First-principles data

Compound; Symmetry; Case; Functional; Remark; Result
Pt2ScY(110); Fm-3m; 4.8 Å film; PBEsol; -; surface formation energy 1.09 J/m2
Al12W; Im-3; Pb on the W site, 1 in 4; mBEEF; -; electronic density of states near the Fermi level (within about 0.4 eV) 0.288 states/eV per atom
HfTiMo2N4; C2/m; (010) surface, 4.3 Å film; LDA; -; work function φ 3.55 eV
Ti2Si2MoC5; R3m; Sb on the Si site (site 2 of 2), 1 in 8; MACE-MPA-0 (machine-learned potential); -; substitution energy 1.78 eV
Mo3Nb2Ta(010); Amm2; 8.0 Å film; PET-OMAD-S (machine-learned potential); -; surface formation energy 3.16 J/m2
ordered Hf0.25Zr0.25Ti0.5NiSi; Cm; -; r²SCAN+rVV10; -; electronic density of states near the Fermi level (within about 0.4 eV) 0.595 states/eV per atom
Ga3PdCa3Ge2; P31m; Si on the Ge site, 1 in 6; optB88-vdW; -; electronic density of states near the Fermi level (within about 0.4 eV) 0.358 states/eV per atom
Y3AsTe2; P-3m1; neutral vacancy on the Te sublattice, 54-atom cell, from the pure elements; r²SCAN; -; formation energy E_f 3.74 eV
Ag3AsS4; Pmn21; -; r²SCAN+D3(BJ); doubtful; theoretical largest energy gap near the Fermi level 1.000 eV
phi-In2Ag; I4/mcm; As on the In site, 1 in 16; r²SCAN; -; "lattice constant a 6.867 Å; c 5.659 Å; average distance from the dopant site to its 15 nearest neighbors 3.337 Å; change in average atomic volume -1.069 %"
CeAu4Zn2; I4/mmm; -; mBEEF; -; magnetic moment 0.16 μ_B/atom
AlTi2; I4/mmm; -; r²SCAN+SOC; -; electronic density of states near the Fermi level (within about 0.4 eV) 0.759 states/eV per atom
ZrVF6; I4/mmm; neutral V vacancy, 32-atom cell, from the pure elements; PBEsol; doubtful; formation energy E_f 1.98 eV
Hg3SnSe4(100); I-42m; 12.5 Å film; HSE06; doubtful: it includes the strain energy of another functional's geometry; surface formation energy 0.18 J/m2
Al3Ag(110); P4/nmm; 8.1 Å film; r²SCAN; -; work function φ 4.51 eV
LiScNiSi; F-43m; neutral Li-on-Sc antisite, 32-atom cell, from the pure elements; PBEsol; doubtful; formation energy E_f 1.61 eV
Pb2IrNaO6; R3; vanadium on the Pb site (site 1 of 2), 1 in 6; PET-MAD-S 1.6 (machine-learned potential); -; substitution energy -3.89 eV
Au2Nb; P6/mmm; Hf on the Nb site, 1 in 9; r²SCAN+D3(BJ); -; electronic density of states near the Fermi level (within about 0.4 eV) 0.325 states/eV per atom
Mo4W5(100); C2/m; 18.9 Å film; HISS; doubtful: it includes the strain energy of another functional's geometry; surface formation energy 4.75 J/m2
ordered In0.5Al0.5Se(001); C2/c; 12.3 Å film; LDA; -; ionization potential 5.12 eV
FeScRbCl6; P312; neutral Rb self-interstitial, 27-atom cell, from the pure elements; PBEsol; -; formation energy E_f -1.30 eV
AlZn2Pd6La3(10-10); P-3m1; 4.9 Å film; HSE06; -; electronic density of states near the Fermi level (within about 0.2 eV) 0.367 states/eV per atom
AlGa2P3; P-4m2; neutral vacancy on the Ga sublattice (site 2 of 3), 48-atom cell; PBEsol; doubtful; "total magnetization of the cell 0.173 μ_B; maximum local spin moment 0.021 μ_B"
Cs2KMoBr3Cl3; Fmm2; -; LDA+SOC; -; "maximum local spin moment 2.419 μ_B; highest atom-resolved orbital moment mL in absolute value 0.048 μ_B"